Relaxed structures from a DFT study of interstitial C at the Lomer edge dislocation in C (Fd-3m)

They can include metastable forms and reference structures, such as a clean host or a free molecule. Learned potentials proposed many of the starting structures, and made any amorphous part.

The defect in the dipole's cell (C561, charge -2), relaxed in r2SCAN:
561
Lattice="12.608 -12.6352 -1.2587 12.6073 12.6352 1.2585 0 0 10.0687" pbc="T T T"
C 12.612 -11.275 -0.001
C 13.985 -10.377 -0.001
C 11.468 -10.344 -0.001
C 12.909 -7.665 -0.001
C 15.452 -7.674 -0.001
C 7.973 -7.582 -0.001
C 10.431 -7.644 -0.001
C 9.22 -6.752 -0.001
C 11.683 -6.764 -0.001
C 14.192 -6.762 -0.001
C 16.763 -6.759 -0.002
C 5.485 -4.235 -0.001
C 7.961 -4.237 -0.001
C 10.392 -4.137 0
C 12.856 -4.067 0
C 15.412 -4.012 -0.003
C 20.695 -4.001 0.012
C 18.048 -3.932 -0.014
C 6.722 -3.437 -0.001
C 4.316 -3.307 -0.001
C 9.129 -3.309 -0.001
C 11.545 -3.19 -0.001
C 14.045 -3.135 -0.001
C 22.06 -3.105 0.003
C 16.639 -3.049 -0.009
C 19.416 -2.994 -0.013
C 5.922 -0.849 -0.001
C 7.517 -0.85 -0.001
C 0.993 -0.472 0
C 3.502 -0.543 -0.001
C 9.932 -0.544 -0.001
C 12.433 -0.462 0
C 14.948 -0.396 0.003
C 23.678 -0.431 -0.001
C 17.518 -0.275 -0.007
C 21.066 -0.34 -0.005
C 12.474 -12.163 1.257
C 11.558 -9.451 1.258
C 14.069 -9.481 1.258
C 12.867 -8.563 1.258
C 15.418 -8.589 1.258
C 10.393 -8.517 1.258
C 6.723 -5.908 1.258
C 9.22 -5.903 1.258
C 11.682 -5.88 1.258
C 14.192 -5.852 1.258
C 16.765 -5.826 1.258
C 19.35 -5.838 1.258
C 5.473 -5.071 1.258
C 7.974 -5.074 1.258
C 10.43 -5.009 1.258
C 12.902 -4.965 1.258
C 15.447 -4.925 1.258
C 18.056 -4.867 1.258
C 6.721 -2.627 1.258
C 4.38 -2.439 1.258
C 9.061 -2.442 1.258
C 11.452 -2.296 1.258
C 13.955 -2.24 1.258
C 16.565 -2.162 1.258
C 22.114 -2.197 1.258
C 19.405 -2.079 1.258
C 5.637 -1.676 1.258
C 7.804 -1.677 1.258
C 3.322 -1.433 1.258
C 10.116 -1.433 1.258
C 12.58 -1.351 1.258
C 15.101 -1.283 1.258
C 23.54 -1.316 1.258
C 20.905 -1.209 1.258
C 17.71 -1.149 1.258
C 5.171 1.194 1.258
C 8.266 1.191 1.258
C 2.539 1.315 1.258
C 10.892 1.316 1.258
C 13.413 1.379 1.258
C 22.737 1.419 1.258
C 15.863 1.475 1.258
C 20.398 1.642 1.258
C 18.218 1.671 1.258
C 6.72 2.079 1.258
C 3.979 2.192 1.258
C 9.46 2.185 1.258
C 12.055 2.261 1.258
C 14.548 2.327 1.258
C 16.959 2.449 1.258
C 21.664 2.413 1.258
C 19.318 2.607 1.258
C 5.434 4.919 1.258
C 8.025 4.905 1.259
C 10.613 4.94 1.259
C 13.139 4.975 1.258
C 15.612 5.01 1.258
C 18.076 5.061 1.258
C 9.322 5.839 1.26
C 6.733 5.856 1.258
C 11.872 5.862 1.259
C 14.368 5.88 1.258
C 16.831 5.892 1.258
C 19.33 5.892 1.258
C 15.663 8.501 1.258
C 10.674 8.59 1.261
C 13.205 8.562 1.259
C 14.508 9.444 1.258
C 12.015 9.482 1.259
C 12.612 -11.276 2.516
C 13.985 -10.377 2.516
C 11.468 -10.345 2.516
C 12.909 -7.666 2.517
C 15.452 -7.674 2.516
C 7.972 -7.583 2.517
C 10.43 -7.645 2.517
C 9.219 -6.753 2.517
C 11.682 -6.765 2.517
C 14.192 -6.762 2.517
C 16.763 -6.759 2.517
C 5.485 -4.235 2.516
C 7.961 -4.237 2.516
C 10.392 -4.137 2.516
C 12.856 -4.067 2.516
C 15.412 -4.012 2.518
C 20.695 -4.001 2.504
C 18.048 -3.932 2.53
C 6.722 -3.437 2.516
C 4.316 -3.307 2.516
C 9.129 -3.309 2.516
C 11.545 -3.19 2.516
C 14.045 -3.135 2.516
C 22.06 -3.105 2.512
C 16.639 -3.049 2.524
C 19.415 -2.994 2.528
C 5.922 -0.849 2.516
C 7.517 -0.85 2.516
C 0.993 -0.472 2.516
C 3.502 -0.543 2.516
C 9.932 -0.544 2.516
C 12.433 -0.462 2.515
C 14.948 -0.396 2.512
C 23.678 -0.431 2.516
C 17.518 -0.275 2.522
C 21.066 -0.34 2.52
C 5.002 0.314 2.516
C 8.435 0.312 2.516
C 2.399 0.429 2.516
C 11.032 0.43 2.515
C 13.552 0.49 2.514
C 22.559 0.529 2.517
C 16.034 0.598 2.499
C 18.486 0.846 2.521
C 20.108 0.812 2.522
C 6.722 3.004 2.516
C 4.046 3.099 2.516
C 9.397 3.09 2.516
C 11.974 3.155 2.516
C 14.465 3.214 2.513
C 16.901 3.314 2.514
C 21.733 3.283 2.517
C 19.324 3.419 2.516
C 5.413 3.983 2.516
C 8.037 3.973 2.516
C 10.642 4.03 2.516
C 13.174 4.082 2.515
C 15.641 4.143 2.514
C 18.085 4.226 2.516
C 20.565 4.216 2.516
C 16.833 6.738 2.516
C 9.326 6.763 2.516
C 11.877 6.768 2.516
C 14.373 6.76 2.516
C 15.625 7.631 2.516
C 8.063 7.707 2.516
C 10.635 7.678 2.516
C 13.159 7.666 2.516
C 14.597 10.338 2.516
C 12.095 10.379 2.516
C 13.461 11.275 2.516
C 12.476 -12.165 3.774
C 11.557 -9.452 3.775
C 14.069 -9.481 3.775
C 12.867 -8.564 3.775
C 15.418 -8.59 3.775
C 10.392 -8.518 3.776
C 6.723 -5.908 3.775
C 9.22 -5.903 3.775
C 11.682 -5.88 3.775
C 14.192 -5.852 3.776
C 16.766 -5.827 3.778
C 19.354 -5.842 3.775
C 5.473 -5.072 3.775
C 7.974 -5.074 3.775
C 10.43 -5.009 3.775
C 12.902 -4.964 3.775
C 15.448 -4.924 3.776
C 18.059 -4.872 3.781
C 6.72 -2.628 3.775
C 4.382 -2.44 3.775
C 9.059 -2.442 3.775
C 11.444 -2.295 3.774
C 13.931 -2.236 3.773
C 19.601 -2.151 3.795
C 22.156 -2.2 3.772
C 16.505 -2.127 3.777
C 5.637 -1.677 3.775
C 7.803 -1.678 3.775
C 3.324 -1.433 3.775
C 10.113 -1.433 3.774
C 12.569 -1.351 3.774
C 15.066 -1.285 3.773
C 20.945 -1.25 3.777
C 23.557 -1.322 3.773
C 17.513 -1.047 3.788
C 5.171 1.194 3.775
C 8.266 1.191 3.775
C 2.54 1.315 3.775
C 10.89 1.316 3.774
C 13.411 1.38 3.772
C 22.738 1.418 3.775
C 15.854 1.485 3.761
C 20.395 1.64 3.779
C 18.212 1.684 3.772
C 6.72 2.078 3.775
C 3.979 2.192 3.775
C 9.46 2.185 3.774
C 12.054 2.261 3.773
C 14.545 2.329 3.766
C 21.662 2.412 3.777
C 16.954 2.455 3.769
C 19.317 2.609 3.776
C 5.434 4.918 3.775
C 8.025 4.905 3.774
C 10.613 4.939 3.773
C 13.14 4.974 3.773
C 15.612 5.009 3.773
C 18.076 5.061 3.775
C 9.322 5.838 3.772
C 6.733 5.856 3.775
C 11.872 5.861 3.773
C 14.368 5.879 3.774
C 16.83 5.892 3.774
C 19.329 5.891 3.775
C 15.663 8.501 3.774
C 10.674 8.59 3.771
C 13.205 8.562 3.774
C 14.508 9.444 3.774
C 12.015 9.482 3.773
C 12.612 -11.277 5.033
C 13.984 -10.377 5.033
C 11.467 -10.346 5.033
C 12.909 -7.666 5.034
C 15.452 -7.675 5.034
C 7.972 -7.583 5.033
C 10.43 -7.645 5.033
C 9.219 -6.752 5.033
C 11.682 -6.765 5.033
C 14.192 -6.762 5.034
C 16.763 -6.76 5.034
C 5.485 -4.236 5.033
C 7.96 -4.237 5.033
C 10.39 -4.137 5.033
C 12.853 -4.066 5.033
C 15.411 -4.008 5.034
C 20.733 -4.039 5.024
C 18.074 -3.933 5.039
C 6.722 -3.437 5.033
C 4.318 -3.307 5.033
C 9.127 -3.309 5.033
C 11.541 -3.189 5.033
C 14.036 -3.131 5.033
C 19.524 -3.065 5.011
C 22.099 -3.116 5.029
C 16.626 -3.027 5.037
C 5.922 -0.849 5.033
C 7.516 -0.85 5.033
C 0.998 -0.472 5.033
C 3.504 -0.543 5.033
C 9.929 -0.543 5.033
C 12.423 -0.459 5.032
C 14.917 -0.384 5.029
C 21.091 -0.355 5.034
C 23.689 -0.433 5.032
C 17.355 -0.174 4.998
C 5.002 0.314 5.033
C 8.434 0.312 5.033
C 2.4 0.428 5.033
C 11.029 0.43 5.033
C 13.542 0.492 5.031
C 22.563 0.525 5.031
C 15.997 0.626 5.018
C 20.095 0.789 5.033
C 18.451 0.854 5.028
C 6.722 3.004 5.033
C 4.046 3.099 5.034
C 9.397 3.09 5.033
C 11.974 3.155 5.032
C 14.465 3.214 5.03
C 16.899 3.314 5.032
C 21.731 3.28 5.035
C 19.321 3.418 5.034
C 5.413 3.982 5.034
C 8.037 3.972 5.033
C 10.641 4.03 5.032
C 13.174 4.082 5.031
C 15.64 4.143 5.032
C 18.083 4.225 5.033
C 20.564 4.214 5.034
C 16.833 6.738 5.033
C 9.33 6.76 5.025
C 11.88 6.766 5.031
C 14.374 6.759 5.032
C 15.625 7.63 5.033
C 8.073 7.699 5.024
C 10.64 7.676 5.029
C 13.162 7.665 5.032
C 14.601 10.338 5.033
C 12.109 10.378 5.032
C 13.467 11.274 5.032
C 12.476 -12.165 6.293
C 11.557 -9.452 6.292
C 14.069 -9.481 6.292
C 12.867 -8.564 6.292
C 15.418 -8.59 6.292
C 10.392 -8.518 6.291
C 6.723 -5.908 6.292
C 9.22 -5.903 6.292
C 11.682 -5.88 6.292
C 14.193 -5.851 6.292
C 16.768 -5.826 6.292
C 19.359 -5.846 6.292
C 5.473 -5.072 6.292
C 7.974 -5.074 6.292
C 10.429 -5.009 6.292
C 12.901 -4.964 6.292
C 15.449 -4.922 6.292
C 18.067 -4.871 6.292
C 6.721 -2.628 6.292
C 4.383 -2.44 6.292
C 9.058 -2.442 6.292
C 11.441 -2.294 6.292
C 13.921 -2.232 6.292
C 19.719 -2.212 6.292
C 22.219 -2.206 6.292
C 16.458 -2.121 6.292
C 5.637 -1.677 6.292
C 7.802 -1.678 6.292
C 3.326 -1.433 6.292
C 10.111 -1.433 6.292
C 12.564 -1.35 6.292
C 15.053 -1.279 6.292
C 21.051 -1.271 6.292
C 23.58 -1.327 6.292
C 18.814 -1.193 6.292
C 17.449 -0.996 6.292
C 5.171 1.193 6.292
C 8.265 1.191 6.292
C 2.54 1.315 6.292
C 10.889 1.317 6.292
C 13.406 1.382 6.292
C 22.735 1.414 6.292
C 15.842 1.493 6.292
C 20.384 1.627 6.292
C 18.206 1.679 6.292
C 6.72 2.078 6.292
C 3.979 2.192 6.292
C 9.46 2.185 6.292
C 12.053 2.261 6.292
C 14.541 2.332 6.292
C 21.657 2.404 6.292
C 16.949 2.455 6.292
C 19.313 2.604 6.292
C 5.435 4.918 6.292
C 8.026 4.904 6.291
C 10.614 4.94 6.29
C 13.141 4.974 6.291
C 15.612 5.008 6.292
C 18.075 5.061 6.292
C 9.323 5.837 6.289
C 6.737 5.853 6.292
C 11.873 5.861 6.291
C 14.368 5.879 6.292
C 16.83 5.892 6.292
C 19.329 5.891 6.292
C 15.665 8.5 6.291
C 10.692 8.584 6.288
C 13.213 8.561 6.291
C 14.513 9.443 6.291
C 12.029 9.48 6.29
C 15.453 -7.674 7.55
C 10.43 -7.644 7.55
C 16.763 -6.76 7.55
C 15.411 -4.008 7.55
C 18.074 -3.933 7.545
C 16.626 -3.027 7.547
C 21.731 3.28 7.549
C 19.321 3.418 7.549
C 20.564 4.214 7.55
C 12.612 -11.276 7.551
C 13.985 -10.377 7.551
C 11.468 -10.345 7.551
C 12.909 -7.666 7.55
C 7.972 -7.583 7.55
C 9.219 -6.752 7.55
C 11.682 -6.765 7.55
C 14.192 -6.762 7.55
C 5.486 -4.235 7.551
C 7.961 -4.237 7.551
C 10.39 -4.137 7.551
C 12.853 -4.066 7.551
C 20.733 -4.039 7.559
C 6.722 -3.437 7.551
C 4.318 -3.307 7.551
C 9.127 -3.309 7.551
C 11.541 -3.189 7.551
C 14.036 -3.131 7.551
C 19.524 -3.065 7.573
C 22.099 -3.116 7.555
C 5.922 -0.849 7.551
C 7.516 -0.85 7.551
C 0.998 -0.472 7.551
C 3.504 -0.543 7.551
C 9.929 -0.543 7.551
C 12.423 -0.459 7.552
C 14.917 -0.384 7.555
C 21.091 -0.355 7.55
C 23.689 -0.433 7.552
C 17.355 -0.174 7.586
C 5.002 0.314 7.551
C 8.434 0.312 7.551
C 2.4 0.428 7.551
C 11.029 0.43 7.551
C 13.542 0.492 7.552
C 22.563 0.525 7.552
C 15.997 0.627 7.566
C 20.095 0.789 7.55
C 18.451 0.854 7.556
C 6.722 3.004 7.551
C 4.046 3.098 7.551
C 9.397 3.09 7.551
C 11.974 3.156 7.551
C 14.465 3.214 7.553
C 16.899 3.315 7.552
C 5.414 3.982 7.551
C 8.038 3.972 7.551
C 10.641 4.031 7.551
C 13.174 4.082 7.552
C 15.64 4.143 7.552
C 18.083 4.226 7.55
C 16.834 6.738 7.551
C 9.335 6.755 7.551
C 11.882 6.765 7.551
C 14.375 6.759 7.551
C 15.626 7.63 7.551
C 8.085 7.685 7.551
C 10.644 7.674 7.551
C 13.164 7.665 7.551
C 14.606 10.338 7.551
C 12.126 10.378 7.551
C 13.473 11.273 7.551
C 12.474 -12.163 8.81
C 11.558 -9.451 8.809
C 14.069 -9.481 8.809
C 12.867 -8.563 8.809
C 15.418 -8.59 8.809
C 10.393 -8.517 8.809
C 6.723 -5.908 8.809
C 9.22 -5.903 8.809
C 11.682 -5.88 8.809
C 14.192 -5.852 8.808
C 16.766 -5.827 8.806
C 19.354 -5.842 8.809
C 5.473 -5.071 8.809
C 7.974 -5.074 8.809
C 10.43 -5.009 8.809
C 12.902 -4.964 8.809
C 15.448 -4.924 8.807
C 18.059 -4.871 8.803
C 6.721 -2.628 8.809
C 4.382 -2.44 8.81
C 9.059 -2.442 8.809
C 11.444 -2.295 8.81
C 13.931 -2.236 8.811
C 19.602 -2.152 8.789
C 22.156 -2.2 8.811
C 16.504 -2.127 8.807
C 5.637 -1.677 8.809
C 7.803 -1.678 8.809
C 3.324 -1.433 8.81
C 10.113 -1.433 8.81
C 12.569 -1.351 8.81
C 15.066 -1.285 8.811
C 20.945 -1.25 8.807
C 23.557 -1.322 8.811
C 17.513 -1.046 8.796
C 5.171 1.194 8.809
C 8.266 1.191 8.81
C 2.54 1.315 8.809
C 10.89 1.316 8.81
C 13.41 1.381 8.812
C 22.738 1.418 8.808
C 15.854 1.485 8.823
C 20.395 1.64 8.805
C 18.212 1.684 8.812
C 6.72 2.078 8.809
C 3.979 2.192 8.809
C 9.46 2.185 8.81
C 12.054 2.261 8.811
C 14.545 2.329 8.818
C 21.662 2.412 8.807
C 16.954 2.455 8.815
C 19.317 2.609 8.808
C 5.435 4.918 8.809
C 8.026 4.904 8.81
C 10.613 4.94 8.811
C 13.14 4.975 8.811
C 15.612 5.009 8.81
C 18.076 5.061 8.809
C 9.323 5.838 8.812
C 6.736 5.853 8.81
C 11.872 5.862 8.811
C 14.368 5.88 8.81
C 16.83 5.892 8.81
C 19.329 5.891 8.809
C 15.665 8.5 8.81
C 10.692 8.584 8.813
C 13.213 8.561 8.81
C 14.513 9.443 8.81
C 12.029 9.48 8.811
C 5.002 0.314 10.068
C 8.435 0.312 10.068
C 2.399 0.429 10.068
C 11.032 0.43 10.068
C 13.551 0.49 10.07
C 22.559 0.529 10.067
C 16.034 0.598 10.085
C 18.486 0.846 10.063
C 20.108 0.811 10.062
C 6.722 3.004 10.068
C 4.046 3.099 10.068
C 9.397 3.09 10.068
C 11.974 3.155 10.069
C 14.465 3.215 10.071
C 16.901 3.314 10.07
C 21.733 3.283 10.067
C 19.324 3.419 10.068
C 5.413 3.983 10.068
C 8.037 3.972 10.068
C 10.641 4.03 10.069
C 13.174 4.083 10.07
C 15.64 4.143 10.07
C 18.085 4.226 10.068
C 20.565 4.216 10.068
C 16.834 6.738 10.068
C 9.33 6.76 10.076
C 11.879 6.767 10.071
C 14.374 6.76 10.069
C 15.625 7.631 10.068
C 8.073 7.699 10.077
C 10.64 7.676 10.072
C 13.161 7.666 10.069
C 14.601 10.338 10.068
C 12.109 10.378 10.069
C 13.467 11.274 10.069
